{"formula": "MgNiSi", "sg": "Pnma", "xc": "DFT (PBEsol)", "density of states within about 0.4 eV of the Fermi level [states/eV per atom]": 0.362}
{"formula": "Pb3SSe5Sn3", "sg": "P3m1, no. 156", "case": "neutral S self-interstitial, 36-atom cell", "xc": "TASK", "calculated widest gap near the Fermi level [eV]": 1.058, "calculated gap between filled and empty levels [eV]": 1.058}
{"formula": "CNSc4Se2", "sg": "P2/m, no. 10", "xc": "DFT (r2SCAN)", "density of states within about 0.4 eV of the Fermi level [states/eV per atom]": 0.280}
{"formula": "body-centered tetragonal Ga", "xc": "PBEsol+D3", "density of states within about 0.2 eV of the Fermi level [states/eV per atom]": 0.353, "mean Fermi velocity [10⁵ m/s]": 17.44}
{"formula": "MoNbS8W2", "sg": "Imm2, no. 44", "xc": "r2SCAN+D3(BJ)", "lattice constant a [Å]": 3.213, "lattice constant b [Å]": 24.43, "lattice constant c [Å]": 5.566}
{"formula": "PbCl2-type Cl2Eu", "case": "(010) surface plane, 4.4 Å film", "xc": "hybrid DFT (HSE06)", "largest spin moment on one atom [μB]": 6.931}
{"formula": "IrPtSi2Zr2", "sg": "Pmn21, no. 31", "xc": "r2SCAN+rVV10+SOC", "calculated band gap [eV]": 0.00}
{"formula": "YScSb2", "sg": "Pmmn", "case": "(010) surface, 12.0 Å film", "xc": "hybrid DFT (HSE06)", "remark": "doubtful: it includes the strain energy of another functional's geometry", "surface energy [J/m2]": 0.55}
{"formula": "Co4Ni4Ti", "sg": "I4/mmm, no. 139", "xc": "SOGGA", "density of states within about 0.4 eV of the Fermi level [states/eV per atom]": 1.142, "spin polarisation near the Fermi level [%]": -55.66, "largest spin moment on one atom [μB]": 1.392}
{"formula": "chalcopyrite AgInSe2", "case": "Pt substitutional on In, 1 in 8", "xc": "MGGAC", "calculated widest gap near the Fermi level [eV]": 0.285, "calculated gap between filled and empty levels [eV]": 0.000, "expt.": "undoped AgInSe2 (chalcopyrite, I-42d): band gap = 1.24 eV (direct)"}
{"formula": "IrNbSr", "sg": "P4/nmm, no. 129", "case": "(100) surface plane, 11.3 Å film", "xc": "r2SCAN+D3(BJ)", "surface energy [J/m2]": 1.62}
{"formula": "S9SeSn4Ti", "sg": "Cm, no. 8", "xc": "r2SCAN+D3(BJ)", "hole mass (harmonic mean over directions) [m_e]": 0.932}
{"formula": "AlAu2BaSn", "sg": "P4/nmm, no. 129", "xc": "vdW-DF", "calculated band gap [eV]": 0.00}
{"formula": "Al8CaNi4", "sg": "C2/m, no. 12", "case": "neutral Al monovacancy (10-fold site), 26-atom cell", "xc": "vdW-DF3-opt2", "density of states within about 0.4 eV of the Fermi level [states/eV per atom]": 0.429}
{"formula": "Mo3Se6Te2W", "sg": "Imm2, no. 44", "case": "neutral W-on-Te antisite, 24-atom cell, from the pure elements", "xc": "hybrid DFT (HSE06)", "remark": "doubtful: it includes the strain energy of another functional's geometry", "formation energy [eV]": 5.27}
{"formula": "MgCo2P2", "sg": "I4/mmm", "case": "Pd substituting for Co, 1 in 10", "xc": "PET-OMat-S (machine-learned potential)", "substitution energy [eV]": 0.73}
{"formula": "CoPd2Ni4", "sg": "R3m", "xc": "SevenNet-l3i5 (machine-learned potential)", "bulk modulus [GPa]": 193}
{"formula": "ordered In0.625Ga0.375As", "sg": "Pm, no. 6", "case": "P substitutional on As (site 4 of 8), 1 in 16", "xc": "DFT (LDA)", "remark": "doubtful: the k-points may have missed a band edge, or a crossing of bands", "calculated gap between filled and empty levels [eV]": 0.059}
{"formula": "Nb4W3", "sg": "R-3m, no. 166", "case": "Mo substitutional on Nb (next to 5 Nb and 3 W), 1 in 16", "xc": "HSE12s", "density of states within about 0.4 eV of the Fermi level [states/eV per atom]": 0.686}
{"formula": "GaGeMn", "sg": "P4/nmm, no. 129", "xc": "DFT (r2SCAN)", "lattice constant a [Å]": 4.036, "lattice constant c [Å]": 5.896, "expt.": "a = 3.963, c = 5.895 Å (Cu2Sb type)"}
{"formula": "Ga3Al3As4Sb2", "sg": "Pmm2", "xc": "HSE12", "calculated widest gap near the Fermi level [eV]": 1.438, "calculated gap between filled and empty levels [eV]": 1.438}
{"formula": "LaO3Ti", "sg": "R-3c, no. 167", "case": "neutral O self-interstitial, 30-atom cell, from the pure elements", "xc": "MACE-MPA-0 (machine-learned potential)", "formation energy [eV]": -2.45}
{"formula": "CuMoPt2", "sg": "P4/mmm, no. 123", "case": "Re substitutional on Mo, 1 in 8", "xc": "PET-MAD-S 1.6 (machine-learned potential)", "substitution energy [eV]": 0.60}
{"formula": "AsSn", "sg": "R3m, no. 160", "case": "sheet, 3 layers", "xc": "PBEsol+D3", "electron affinity [eV]": 4.53}